First-principles data

compound  space group  theory  logarithmic derivative of the magnetic moment with respect to volume  hydrostatic bulk modulus [GPa]
La3SnO3  C2/m  r2SCAN meta-GGA  -4.40  79.3